First-principles data

crystal & space group & case & theory & remark & result \\
\hline
reaction N$_{2}$O* → NO* + N* on Ru(0001) precovered with 0.6 p-cymene per nm² & - & 1.59 nm² cell, cymene: p-cymene & RPBE//rev-vdW-DF2 & any barrier to entering the layer is left out & TS energy vs. gas-phase reactant -0.18 eV \\
monoclinic zirconium oxide & P2$_{1}$/c & Cu$_{\mathrm{Zr}}$ center, overall spin moment 3 μB when the defect charge is +2, 2 μB when it is +1 & HISS & the same atoms are lower as another defect; the spin is unsure; from an extrapolated curve; such values missed their lab check & Franck–Condon energy E$_{FC}$ in final charge state +2, from the ground-state geometry of initial charge state +1 1.33 eV; HR factor, q = +2, starting at the q = +1 geometry 34 \\
alpha-quartz silicon dioxide & P3$_{2}$21 & Ga$_{\mathrm{Si}}$-Sn$_{\mathrm{Si}}$ pair, lowest-energy configuration for each charge state & HSE06 & the pair may not be bound; not checked against measurements & relaxation volume ΔV$_{rel}$ of the -1 charge state, Fermi energy at the valence band edge 22.3 Å^3; relaxation volume for q = -1, E$_{F}$ at the CBM 5.5 Å^3; sensitivity of the defect formation energy to biaxial tensile strain in the (001) plane, charge state -1, electron chemical potential at the VBM -98 meV/%; minimum ∂E$_{form}$/∂ε over orientations, uniaxial tension along [100] with lateral relaxation, charge state -1, Fermi level at E$_{v}$ -73 meV/%; maximum strain derivative of the defect formation energy over orientations, uniaxial tension along [100], charge state -1, Fermi level at the VBM -23 meV/% \\
In$_{0.5}$Ga$_{0.5}$As(110) surface without adsorbates & - & recoil ejection of In from the surface, kick 50° from the outward normal at a random open azimuth to the In atom with 3 In-As bonds to the surface, 0.71 Å below the highest atom, 1.46 nm² cell at 0 K, single trajectory after a 9.646 eV recoil & r2SCAN molecular dynamics & may be off, as the trajectory didn't conserve energy well & m(In) within the atomic spheres at t = 21.21 fs 0.00 Bohr magnetons; m(In) within the atomic spheres at t = 40.77 fs 0.17 Bohr magnetons; m(In) within the atomic spheres at t = 63.86 fs 0.05 Bohr magnetons; m(In) within the atomic spheres at t = 87.7 fs 0.01 Bohr magnetons; m(In) within the atomic spheres at t = 114.83 fs 0.00 Bohr magnetons; m(In) within the atomic spheres at t = 139.7 fs 0.00 Bohr magnetons \\